Calculated properties

## gaseous GeHI2, name: diiodogermyl radical
binary-encounter-Bethe (BEB) theory on Hartree-Fock orbitals with an ωB97M-V threshold results
remark: this method missed its lab check
maximum total ionisation cross section by electron impact: 14.3 Å²

## low-cristobalite SiO2(101) carrying 4.9 single (Q³) SiOH groups per 100 Å², reaction Zr-O-H* + SiMe3(NMe2) → Zr-O-SiMe3* + HNMe2 (next cycle's ligand exchange; following O-H* + ZrCl4 → O-ZrCl3* + HCl and then O-ZrCl3* + H2O → O-ZrCl2(OH)* + HCl and then O-ZrCl2(OH)* + H2O → O-ZrCl(OH)2* + HCl and then O-ZrCl(OH)2* + H2O → O-Zr(OH)3* + HCl; the grafted Zr is bonded to one O and one OH of the surface), 1.63 nm² supercell
r2SCAN+rVV10 results
Si–O interatomic distance for the new bond in the product structure: 1.66 Å

## initially clean Al(110) with 6.7 Cl atoms added per nm², recoil ejection of Cl from the surface, PKA: outermost Cl with 1 Cl–Al bond to the surface, E_PKA = 4.793 eV, direction: outward normal, cell: 0.90 nm², temperature: 0 K, one trajectory
r2SCAN molecular dynamics results
maximum attractive force on the departing Cl atom: 2.13 eV/Å
upward shift of the chlorine atom where the force is largest: 0.51 Å
polar emission angle as the Cl comes clear of the surface: 0 deg
E∥ of Cl as it clears the surface: 0.00 eV
substrate kinetic energy as the chlorine atom escapes from the surface: 0.10 eV
max. displacement in the slab as the Cl gets clear: 0.91 Å

## SiH3(NMe2) adsorbed on fluorinated monoclinic ZrO2(001), with 7.5 bridging F per nm², non-dissociative adsorption, θ = 0.93 nm⁻²
r2SCAN+rVV10 results
remark: not checked against measurements
adsorption energy (negative if bound): -1.25 eV

## Si(001)–Si4O5N2 interface, added S atom (bonded to 1 H at 1.33 Å and 1 Si at 2.13 Å with an angle of 93°; 0.4 Å into the amorphous Si4O5N2 from the interface) at a Si dangling bond (backed by three Si, a model of the Pb1 centre) with added SH (charge 0; 0.4 Å into the Si from the interface) in a stack
HSE06 ΔSCF results
remark: atoms' shifts narrowly missed their lab check; one small model of the interface
S 2p3/2 peak position in binding energy (zero at the Si VBM, one-point experimental calibration): 161.45 eV

## the transition state of the gas-phase protolysis Ti(CH3O)2Br2 + CH3OH → Ti(CH3O)3Br + HBr, singlet path
ωB97X-D3(BJ) results
incipient H–Br bond distance: 1.67 Å
Mayer bond order of the forming H-Br bond: 0.60

## isolated slab with 6 metal-atom layers built from bulk P21/c Hf0.5Zr0.5O2 in the (-111) orientation, Hf and Zr in alternate planes, bare, doped with 1 Y for Hf and 1 interstitial H per 44 Å² cell, dopants in the middle layers
one-shot HSE06 on r2SCAN+rVV10 orbitals and geometries results
remark: not checked against measurements
Y solution energy with bixbyite Y2O3 and H2O as sources and monoclinic HfO2 as sink: 0.237 eV per Y

## 2L GeI2 with antiparallel AbC-AcB stacking order, bottom-up stacking notation, uppercase anions
LDA results
remark: not checked against measurements
VBM energy with the top-side vacuum level set to zero: -5.763 eV
CB edge position vs. top vacuum level: -3.876 eV

## elemental silicon, Au_Si-H_i complex, charge-state-specific ground-state geometry
HSE06 results
remark: the spin is unsure
change in defect formation energy at -1.5% volumetric strain under hydrostatic deformation, charge state 0: 60 meV
change in defect formation energy at +1.5% volumetric strain under hydrostatic deformation, charge state 0: -61 meV
E_f(ε) − E_f(0) for charge state q = 0, biaxial strain ε = -2% in the (001) plane, most favorable orientation: 12 meV
E_f(ε) − E_f(0) for charge state q = 0, biaxial strain ε = +2% in the (001) plane, most favorable orientation: -225 meV
change in defect formation energy at -1% strain under uniaxial stress along [110] for charge state 0, most favorable orientation: 0 meV
change in defect formation energy at +1% strain under uniaxial stress along [110] for charge state 0, most favorable orientation: -90 meV

## carborundum (F-43m), H_i at the core of the undissociated screw dislocation, Burgers vector 1/2⟨110⟩, line along ⟨110⟩, core structure: glide set, reconstructed with a double period, one defect per 12.3 Å of line
r2SCAN results
shortest interatomic distance from H in the bulk crystal (charge state +1): 1.11 Å
Lowdin charge of H, bulk defect in charge state +1: 0.27 e

## amorphous In-Zn oxide (In:Zn = 2:1), O atom (bonded to 2 In and 2 Zn; 3.17 Å from the defect) at interstitial H (charge -1; as a hydroxyl; nearest metals Zn at 2.4 Å, Zn at 2.5 Å, Zn at 2.5 Å, Zn at 2.6 Å and In at 3.0 Å)
HSE06 on r2SCAN geometries results
remark: such values missed their lab check; a learned potential made the glass; it may ionize in a larger cell; metals trap two of the electrons, and in HSE06 such forms are almost never as stable as charge +1
¹⁷O quadrupolar coupling constant C_Q: 2.13 MHz

## amorphous InGaZnO4 with a low mass density of 4.75 g cm⁻³, In atom (neighbours O at 2.07, 2.12, 2.17, 2.20 and 2.22 Å; nearest metal Zn at 2.89 Å; 3.71 Å from the defect) at an O vacancy holding one H (charge 0; as H on metal; the missing O was bonded to 3 In; nearest metals In at 1.8 Å, In at 2.0 Å, In at 2.2 Å, Zn at 3.1 Å and Zn at 3.3 Å)
HSE06 on r2SCAN geometries results
remark: not checked against measurements; a learned potential made the glass; it may ionize in a larger cell; this method's Ga and In couplings were 30 to 70% too small in two measured radicals; the isotropic part lacks core polarization; this form is never the stable one in HSE06
A_iso(¹¹⁵In): 33.4 MHz
¹¹⁵In hyperfine coupling tensor principal component (smallest in magnitude): 32.8 MHz
¹¹⁵In hyperfine interaction along the principal axis of second-strongest coupling: 33.0 MHz
strongest principal hyperfine coupling to the indium-115 nucleus: 34.3 MHz

## amorphous indium zinc oxide with an atomic In:Zn ratio of 5:1, In atom (neighbours O at 2.06, 2.09, 2.13, 2.15 and 2.42 Å; nearest metal In at 3.15 Å; 2.48 Å from the defect) at an O vacancy with one H 3.6 Å away (charge 0; as H on metal; the missing O was bonded to 4 In; the metals nearest to the vacant site are In at 2.0 Å, In at 2.2 Å, In at 2.4 Å, In at 2.5 Å and In at 3.5 Å)
HSE06 on r2SCAN geometries results
remark: a learned potential made the glass; it may ionize in a larger cell; this form is never the stable one in HSE06
atomic s spin population ρs in the PAW sphere: 0.007 electrons
p-electron spin moment of the atom within its PAW sphere: -0.001 electrons
spin-up minus spin-down d occupation in the atom's PAW sphere: 0.001 electrons

## platinum dialuminide (Fm-3m), V_Pt–B complex, 8-fold Al-coordinated B, relative to the defect-free host, chemical potentials of α-rhombohedral B and pure Pt
r2SCAN results
remark: not checked against measurements
dissolution energy neglecting zero-point vibrations: 2.73 eV

## Mo(CO)6 adsorbed on Si-terminated tetragonal MoSi2(112) precovered with 6.1 Cl per nm², 1.65 nm² cell
RPBE//rev-vdW-DF2 results
remark: the same calculation in rev-vdW-DF2 missed its lab check on clean surfaces; the surface itself rearranges; an adsorbed state may be short-lived; the search may have missed a lower arrangement of the layer; may include a further rebuilding of the surface; it binds differently on the clean surface
change in adsorption energy relative to the clean surface (positive = weaker binding): -0.69 eV

## magnesia, Al_Mg-V_Mg complex, q = -1
r2SCAN results
avg. Bader charge (2 Mg sites, 3.8 Å from defect center): 1.67 e
Bader partial charge q on one magnesium atom lying 4.3 Å from the defect center: 1.67 e
avg. Bader charge (2 Mg sites, 4.5 Å from defect center): 1.66 e
avg. Bader charge (2 Mg sites, 5.3 Å from defect center): 1.66 e

## clean (0001) surface of ruthenium, band of the antisymmetric Ru-N stretch of NH2 bonded to two Ru (one mode per cell) at the reacting site before the step NH2* → NH* + H* (earlier: NH2 is adsorbed alone), cell area 1.0 nm²
r2SCAN+rVV10 results
remark: not checked against measurements
infrared intensity I⊥ (per cell, field perpendicular to the surface plane): 0.0 km/mol

## aqueous cleavage, by acid hydrolysis with H3O⁺, of the Hf-O bond of Hf(OSiH3)2(OH)-OSiH3 in a cluster model of hafnium silicate, 3 additional explicit water molecules, 1 M etchant, hydrolysis
ωB97M-V/SMD//B3LYP-D4 results
remark: this method missed its lab check; includes the metal's uptake of water; the metal may hold too few waters; forms with a further bridge, which can be much lower, were left out
electronic energy of the reactant complex relative to the isolated reactants: -150.7 kJ/mol
electronic activation energy ΔE‡ for breaking the Hf–O bond, referenced to infinitely separated reactants: -95.8 kJ/mol
electronic energy of the product complex relative to the isolated reactants: -115.7 kJ/mol

## single In adatom on free-standing pristine monolayer 1H-WSe2 under 4% biaxial tensile strain, transition state for permeation through the layer
r2SCAN+rVV10 results
sheet deformation energy: 4.88 eV

## aqueous scission of the silicon–oxygen bond in Si(OSiH3)3-OH (a molecular model for SiO2) by H3PO4 in the presence of H3O⁺, microsolvated by 3 additional H2O, c(preassociated etchant) = 1 mol/L, associative path
ωB97M-V/C-PCM//B3LYP-D4 results
remark: this method missed its lab check
relative Gibbs energy of the pre-reactive complex (25 °C, separated reactants as zero): 33.4 kJ/mol
free energy of TS1 (Si–O formation with H transfer) relative to the isolated reactants at 25 °C: 77.3 kJ/mol
G(adduct intermediate) − G(separated reactants) at 25 °C: 71.6 kJ/mol
Gibbs free energy of the product complex relative to the separated reactants at 25 °C: 28.4 kJ/mol

## Mo_5/IrO2(110) (clean surface), most stable structure located, not reacted with the substrate
PBEsol results
remark: the same calculation in r2SCAN+rVV10 missed its lab check; may include a change of the surface itself; rests on an intact structure that is metastable against reacting with the surface; the thin slab distorts
binding energy per atom relative to isolated adatoms (positive = bound): 0.59 eV
detachment energy of one atom to an isolated adatom: 0.54 eV

## initially bare Cu(111) after adding 9.1 Cl per nm², one impact of a neutral 35 eV Ar atom, impact along the surface normal, aimed at 0.1 Å from the centre of the broadest gap between the top-lying atoms, b = 0.09 Å relative to Cu 0.5 Å below the top and b = 1.39 Å relative to Cu 2.5 Å below the top, slab at 0 K, at the peak of the force on the projectile
PBEsol on r2SCAN geometries results
remark: not checked against measurements; one trajectory, not a mean
E_pot relative to the resting slab plus the isolated projectile: 22.20 eV

## substrate-free Hf0.5Zr0.5O2 film 8 cation layers thick, cut parallel to the (011) plane of the non-polar Pbcn crystal, orientation given in the axes of a 4.9 × 5.7 × 5.2 Å cell, Hf planes alternating with Zr planes, 2 H2O per surface, in-plane cell area 38 Å²
one-shot HSE06 on r2SCAN+rVV10 orbitals and geometries results
remark: this method missed its lab check; it may have no barrier to the lower form; sensitive to the arrangement of H; only metastable; the k-mesh can miss a band edge
ionization energy (IE) from the bulk VBM to the higher of the two faces' vacuum levels: 8.10 eV
E_vac − E_VBM(bulk) on the side with the lower vacuum level: 7.98 eV

## rhodium monosilicide (Pnma), vacancy-assisted chromium migration, at a Rh lattice site with a paired Rh vacancy, cell axes ordered b < a < c
PBEsol on r2SCAN geometries results
remark: not checked against measurements; an upper bound; activation energies built on it missed their lab check
Em along [010]: 2.93 eV
upper limit of the migration energy within the (001) plane: 3.06 eV
upper-bound activation energy for migration in three dimensions: 3.63 eV
highest transition-state energy among the impurity hops, referenced to the ground-state impurity–vacancy complex: 2.30 eV

## aqueous [Fe(C9H6NO)(H2O)4]²⁺ ion, octahedral, sextet, ligand bound by 1 phenolic O and 1 ring N; ligand, in any protonation state: 8-hydroxyquinolinate
ωB97M-V/SMD//B3LYP-D4 with no outer waters results
remark: a ligand is largely a radical, so the oxidation state is only formal
HOMO energy: -8.388 eV
LUMO eigenvalue (state may have diffuse character): -2.640 eV
continuum solvation energy: -773.6 kJ/mol
μ (center-of-mass origin): 13.20 D

## cleavage of the Si–N bond by H3PO4 in water for the SiF3-N(CH3)2 cluster model of SiCN, 3 extra explicit H2O, [etchant] = 1 M, associative pathway
B3LYP-D4/C-PCM results
remark: this method missed its lab check; another path, with a much lower barrier, may be taken instead; rough, as its top isn't a saddle; ωB97M-V's Si-N barriers are far below those from measured etch rates
rise in G at 25 °C evaluated between the same two points as the ωB97M-V barrier: 72.0 kJ/mol

## short-circuited Pt(001)/BaTiO3(001)/Pt(001) capacitor with a tetragonal P4mm film, 17 cation planes (TiO2 termination), fcc Pt in-plane strained to match the film, abrupt single-domain, top-side terminal cations entirely replaced by Nb, P away from the bottom interface, planes counted from that bottom interface
r2SCAN+rVV10 results
remark: not checked against measurements
out-of-plane polar displacement of cations relative to anions in cation layer 7: 0.15 Å
out-of-plane polar displacement of cations relative to anions in cation layer 8: 0.14 Å
out-of-plane polar displacement of cations relative to anions in cation layer 9: 0.15 Å
out-of-plane polar displacement of cations relative to anions in cation layer 10: 0.14 Å
out-of-plane polar displacement of cations relative to anions in cation layer 11: 0.15 Å
out-of-plane polar displacement of cations relative to anions in cation layer 12: 0.14 Å

## a-InGaZnO (In:Ga:Zn = 1:1:2), O atom (of those within 4 Å) whose 1s level changes most at interstitial H (charge -1)
r2SCAN ΔSCF results
remark: not checked against measurements; a learned potential made the glass; without the cell's charged background, about 0.2 eV higher per unit of positive charge; some sites include a lasting rearrangement of the glass; most sites probably have a lower form
relative O 1s binding energy (O mean in the defect-free film set to zero), mean across the 3 sites with 1 In + 2 Ga coordination: 0.00 eV
mean O 1s core-level binding-energy shift over the 5 sites bonded to 1 In, 1 Ga and 1 Zn (relative to the O mean in the defect-free film): -0.62 eV

## a-InGaZnO (In:Ga:Zn = 2:1:1), Ga atom (neighbours O at 1.80, 1.85, 1.89 and 1.93 Å; nearest metal In at 2.92 Å; 1.67 Å from the defect) at an O vacancy (charge +2; the missing O was bonded to 1 In and 2 Ga; nearest metals Ga at 1.7 Å, Ga at 2.2 Å, In at 2.3 Å, Zn at 3.1 Å and In at 3.3 Å)
r2SCAN ΔSCF results
remark: not checked against measurements; a learned potential made the glass; includes a lasting rearrangement of the glass; without the cell's charged background, about 0.2 eV higher per unit of positive charge
Ga 2p BE shift vs. mean Ga BE of the defect-free film: 0.28 eV

## rutile magnesium difluoride, Au_Mg
HSE06 results
nearest-neighbour Au–F distance, charge state -1: 2.20 Å
Δr(Au) from the lattice site, q = -1: 0.03 Å
nearest-neighbour Au–F distance, charge state -3: 2.55 Å
Δr(Au) from the lattice site, q = -3: 1.52 Å

## beta-Si3N4 (P63/m), Ti on Si's site next to interstitial H, net spin 0 μB at charge -1 and 1 μB at charge -2
DD-r2SCAN results
remark: such barriers missed their lab check, and real ones can be far lower
Marcus barrier for electron capture in charge state -1: 0.41 eV

## oxygen interstitial (O_i) in amorphous In-Zn oxide with In:Zn = 1:3, at a site where it rests at charge 0 as a peroxide ion, with O bonded to Zn at 2.01 Å, Zn at 2.09 Å, In at 2.21 Å, and O bonded to Zn at 1.97 Å, In at 2.15 Å
r2SCAN results
remark: a learned potential made the glass; not checked against measurements, and a related check on crystals missed; a single hole may be bound too weakly; one site in one model
effective correlation energy U: -0.42 eV